Simulation summary

* diamond cubic Si in Fd-3m, #227, Sn–C defect pair (Sn(Si)–Cᵢ), charge -1, spin 1/2, about Cs symmetry, nucleus: Sn with 4 Si at 2.55 to 2.63 Å, part of the defect, 3.24 Å from the atom with the most spin: HSE06 (remark: probably depends on the cell's size) site spin magnetisation (Voronoi-cell integration) 0.031 electrons, spin-up minus spin-down s occupation in the atom's PAW sphere 0.011 electrons, p-projected spin magnetization within the atom's PAW sphere -0.006 electrons, d-orbital spin population in the atom's PAW sphere 0.013 electrons, Nf↑ − Nf↓ in the atom's PAW sphere 0.001 electrons
* reactant-side complex on the gas-phase pathway from HfCl₄ + cyclo[OSiH₂OSiH₂OSiH₂OSiH₂] to Hf(OSiH₂OSiH₂OSiH₂OSiH₂Cl)Cl₃, singlet; second reactant: a molecular model of a siloxane ring of four Si; surface modeled: silica: PBE0-D3(BJ)//ωB97X-D3(BJ) (remark: not checked against measurements) enthalpy relative to the separated reactants at 298 K -46.2 kJ/mol
* gaseous SnF(NH2)2, name: diamidofluorotin: binary-encounter-Bethe (BEB) theory on Hartree-Fock orbitals with an ωB97M-V threshold (remark: not checked against measurements) electron-impact ionization rate constant (Maxwellian EEDF, Te = 2 eV) 2.7e-16 m³/s, electron-impact ionization rate constant (Maxwellian EEDF, Te = 3 eV) 1.9e-15 m³/s, electron-impact ionization rate constant (Maxwellian EEDF, Te = 5 eV) 1.2e-14 m³/s, electron-impact ionization rate constant (Maxwellian EEDF, Te = 10 eV) 6.1e-14 m³/s
* bare m-HfO₂(-111) surface, ordered monolayer of the carboxylic acid C9H18O2 (R-COOH → RCOO* + H*, R = octyl, H* on a surface anion), molecular coverage 2.29 nm⁻², 1 per periodic cell: optB88-vdW on rev-vdW-DF2 geometries (remark: not checked against measurements) per-molecule reaction energy ΔEr (from the uncoated surface and gaseous reactant, ΔEr < 0 favorable) -3.54 eV
* bare W(110), (cyclopentadienyl)tris(dimethylamido)hafnium adsorbed on a full inhibitor layer of acetylacetone (enol) (bound by Hacac → C5H7O2* + ½ H2; 2.7 per nm²), less one molecule per cell,, 1.48 nm² cell: r2SCAN+rVV10 nearest-neighbour distance from the molecule's C to surface W 2.15 angstrom, height of the precursor's Hf relative to the undisturbed layer's topmost non-H atom 1.0 angstrom, Bader net charge of the adsorbate -1.14 e
* initially bare anatase TiO2(101), after adsorbing 3.4 HCl per nm², reaction HCl(g) → HCl(surface, split or whole), 1.16 nm² cell: HSE06//r2SCAN+rVV10 (remark: not checked against measurements) average reaction energy from zero to this coverage -0.94 eV, interval-averaged reaction energy (coverage from 2.6/nm² to the current coverage) -0.96 eV
* gaseous VCl3(NMe2), name: trichloro(dimethylamido)vanadium: ωB97M-V without VV10//ωB97X-D3(BJ) dipole moment 4.54 D
* an isolated pair of neutral Ca and Hg atoms, lowest electronic state found, classical scattering by the repulsive part of the potential, by centre-of-mass energy: scalar-relativistic Hartree-Fock (remark: not checked against measurements) elastic momentum-transfer cross section Qm at 100 eV 4.76 Å², elastic momentum-transfer cross section Qm at 300 eV 2.88 Å², elastic momentum-transfer cross section Qm at 1000 eV 1.57 Å², elastic momentum-transfer cross section Qm at 3000 eV 0.824 Å²
* pre-reactive complex for the silylation reaction AlF₃ + SiH₄ → Al(SiH₃)F₂ + HF in the gas phase, 2S+1 = 1: r2SCAN-D4//ωB97X-D3(BJ) (remark: not checked against measurements) enthalpy relative to the separated reactants at 298 K -36.1 kJ/mol
* pristine (111) facet of Cu, ordered monolayer of the phosphonic acid C10H6F17O3P (R-PO(OH)2 → RPO3H* + ½ H2, R = 1H,1H,2H,2H-perfluorodecyl), molecular coverage 2.6 nm⁻², 1 per periodic cell: optB88-vdW on rev-vdW-DF2 geometries (remark: this kind of calculation missed its lab check; such changes were mostly too negative; noisy by about 0.05 eV) ΔWF upon coating -0.87 eV
* Se diffusion along the Σ5 (210)[001] symmetric tilt grain boundary in fcc Ag: RPBE (remark: the same calculation in r2SCAN missed its lab check; may depend on the cell's width) [001] diffusion activation energy, migration plus any defect formation 0.45 eV, [1-20] diffusion activation energy, migration plus any defect formation 0.55 eV, minimum activation energy over directions, referenced to bulk diffusion -0.52 eV, ΔQ + E_seg for the direction of lowest activation energy, with ΔQ = Qgb − Q_bulk -0.91 eV
* (CH3)3CN adsorbed on Mo/N-terminated β-Mo2N(001): r2SCAN+rVV10//rev-vdW-DF2 (remark: the same calculation in rev-vdW-DF2 missed its lab check) formation energy taking CH₄(g), NH₃(g) and H₂(g) as reference states 1.72 eV
* a single Rh adatom at a B step (with a triangular microfacet), with Ag in every second site of its edge, of Rh(111): PBEsol (remark: the same calculation in r2SCAN+rVV10 missed its lab check on metal adatoms; the added element's arrangement is assumed; one such structure, met by chance) adsorption energy relative to the gas-phase atom after incorporation into or restructuring of the surface -6.719 eV
* Zn substituting for Al at the Σ5 (310)[001] symmetric tilt grain boundary in CsCl-type NiAl, most stable site, one solute atom per 0.78 nm²: r2SCAN shortest Zn-Ni distance from the solute 2.45 angstrom, shortest Zn-Al distance from the solute 2.48 angstrom, V_Voronoi of the Zn solute 13.0 Å³
* reaction W((CH3)3CN)* → W* + (CH3)3CN* on Si-terminated tetragonal WSi2(112): rev-vdW-DF2 (remark: this method puts whole depositions too far uphill) energy change of the surface reaction, each species adsorbed on its own 0.88 eV
* wurtzite AlN with Y on 8.33% of the cation sites, stress-free, one quasi-random Al44Y4N48 cell: r2SCAN+rVV10 Q_Bader(Al), mean 2.50 e, Q_Bader(Y), mean 1.98 e, Q_Bader(N), mean -2.45 e
* ReGe₂ (rhenium germanide) in C2/m, #12, structure optimized with r2SCAN, axes chosen so that a > c > b: HSE06 + Boltzmann transport with a constant mean free path (remark: the same calculation in r2SCAN missed its lab check; so anisotropic that a polycrystal's value can lie far from the mean) apparent Hall density at T = 295 K based on the magnitude of the average RH 0.947 ×10²² cm⁻³, Hall mobility μH at 295 K per nanometer of mean free path 1.23 cm2/V·s
* gaseous CF4: PBE0-D3(BJ) dipole moment 0.00 D, HOMO level -12.65 eV, calculated HOMO-LUMO separation 12.66 eV, E_ZPVE 45.1 kJ/mol, standard entropy S° at 298 K 261 J/(mol K), harmonic wavenumber of the strongest infrared band 1286 1/cm
* the gas-phase reaction SnH3(OEt) → SnH4 + MeCHO: CCSD(T)//PBE0-D3(BJ) (remark: not checked against measurements) ΔH_rxn at 298 K 76.1 kJ/mol
* amorphous In-Ga-Zn oxide (In:Ga:Zn = 2:1:1), H atom (of a hydroxyl; nearest O at 0.977 and 2.16 Å; its O has In at 2.20 Å (which has 5 O), Zn at 2.27 Å (4 O), In at 2.49 Å (6 O)) at interstitial H (charge +1; as a hydroxyl; nearest metals Zn at 2.6 Å, In at 2.6 Å, In at 2.6 Å, Zn at 3.0 Å and Ga at 3.0 Å): r2SCAN (remark: such values missed their lab check, which had only other elements; a learned potential made the glass) quadrupolar coupling C_Q(²H) 0.267 MHz, asymmetry ηQ of the quadrupole coupling tensor 0.08
* the reaction Ru(acac)2* → Ru(acac)* + acac* on Ru(0001), acac: acetylacetonate: rev-vdW-DF2 (remark: this method puts whole depositions too far uphill) energy change of the surface reaction, each species adsorbed on its own 0.21 eV
* amorphous InGaZnO₄ quenched at 3 K/ps, O atom (bonded to 1 Ga and 3 Zn; 3.02 Å from the defect) at interstitial H (charge -1; as a hydroxyl; nearest metals Ga at 2.4 Å, Zn at 2.5 Å, Ga at 2.5 Å, Zn at 2.7 Å and Zn at 2.8 Å): HSE06 on r2SCAN geometries (remark: such values missed their lab check; a learned potential made the glass; it may ionize in a larger cell; metals trap two of the electrons, and in HSE06 such forms are almost never as stable as charge +1; includes a lasting rearrangement of the glass) oxygen-17 quadrupolar coupling C_Q -1.83 MHz
* CoH(PF₃)₄(ads) → CoH(PF₃)₃(ads) + PF₃(ads) on mixed-terminated (Co/Si) CoSi(100): rev-vdW-DF2 (remark: this method missed its lab check; only an estimate, as no saddle converged) forward barrier Ea,fwd, referenced to the adsorbed reactant 0.45 eV, apparent activation energy relative to the gas-phase reactant -0.26 eV
* clean TiN(100) versus amorphous Al₂O₃ with a surface OH density of 7.2 per nm², initial uptake of bis(ethylbenzene)molybdenum after the inhibitor butanal (100 Pa; a full layer wherever it stays), precursor partial pressure 10 Pa: transition-state theory on r2SCAN+rVV10 (no better than guessing on published processes) (remark: this method missed its lab check on sticking probabilities; first steps on ideal surfaces, not a film's selectivity; one patch of a glass that a learned potential made; the slab has a lower form; this approach missed its lab check on selectivity; uptake on Al2O3 is rough; uptake on TiN(100) is rough) lg of the uptake rate on TiN(100) relative to that on Al₂O₃, at 150 °C -43.8
* the gas-phase reaction NbCl4(hmds) → NbCl4 + hmds, hmds: bis(trimethylsilyl)amido: a collision-limit estimate on r2SCAN-D4//PBE0-D3(BJ) (remark: not checked against measurements) log10 k∞ (s⁻¹), upper bound, 200 °C -10.4, log10 k∞ (s⁻¹), upper bound, 300 °C -4.8, log10 k∞ (s⁻¹), upper bound, 400 °C -0.9
* p(2×2)-O/Ir(111) (0.25 ML, fcc hollow), Zn atom (in CH3Zn; bonded to C, and to 3 Ir of the surface) of reacted ZnMe2 (split into CH3Zn (on Ir) and CH3 (on Ir)), coverage 0.98 × 10¹⁴ cm⁻²: r2SCAN ΔSCF on r2SCAN+rVV10 geometries (remark: its lab check passed, but had no case like this; its calibration, in a metal, may not carry over; other products may be lower) Zn 2p3/2 binding energy (referenced to the Fermi level, calibrated to one measured line) 1020.88 eV
* initially bare wurtzite ZnO(10-10), after adsorbing 8.9 HCl per nm², 1.34 nm² cell: r2SCAN+rVV10 (remark: a rebuilt layer, which a real surface needn't reach) mean Bader charge before modification of surface O bonded to 1 H of the added atoms -1.25 e, ⟨q_Bader⟩ after modification, surface O coordinated by 1 added H -1.26 e, mean O–Zn back-bond length before modification, for back bonds that stay intact, surface O bonded to 1 of the added H 1.922 angstrom, mean O–Zn back-bond length after modification, intact back bonds of surface O bonded to 1 added H 1.968 angstrom
* rock-salt AlN co-doped with 12.5 at.% Mg and 12.5 at.% Sn (cation basis), zero stress, one Al₃₆Mg₆Sn₆N₄₈ special quasirandom structure (SQS): r2SCAN+rVV10 (remark: the same calculation in HSE06 missed its lab check) calculated energy gap (counting any defect levels) 3.67 eV
* Al in Fm-3m, slip by 1/2[110] on (001): LDA on r2SCAN geometries (remark: not checked against measurements) unstable stacking energy, atoms relaxed only perpendicular to the fault plane 375 mJ/m²
* amorphous In-Zn oxide (In:Zn = 1:1), O atom (bonded to 2 In and 2 Zn; 4.00 Å from the defect) at interstitial H (charge -1; as H on metal; nearest metals Zn at 1.6 Å, In at 2.1 Å, In at 2.3 Å, Zn at 2.6 Å and Zn at 3.1 Å): HSE06 on r2SCAN geometries (remark: such values missed their lab check; a learned potential made the glass; usually not the lowest form at this charge; includes a lasting rearrangement of the glass; the sign means little, as η is near 1) oxygen-17 quadrupolar coupling C_Q 1.45 MHz
* the gas-phase ligand exchange Ti(N(CH3)2)4 + AlCl3 → Ti(N(CH3)2)3Cl + Al(N(CH3)2)Cl2: ωB97M-V//ωB97X-D3(BJ) (remark: not checked against measurements) ΔrH(298 K) -56.8 kJ/mol, reaction Gibbs energy ΔrG at 100 °C and 1 bar -57.6 kJ/mol, reaction Gibbs energy ΔrG at 200 °C and 1 bar -58.3 kJ/mol, reaction Gibbs energy ΔrG at 300 °C and 1 bar -59.1 kJ/mol, reaction Gibbs energy ΔrG at 400 °C and 1 bar -59.9 kJ/mol
* gas-phase dissociative ionization e⁻ + SiF2(OEt) → SiF(OEt)⁺ + F + 2 e⁻: PBE0-D3(BJ)//ωB97X-D3(BJ) (remark: not checked against measurements) thermodynamic energy threshold E_thr at 0 K 13.69 eV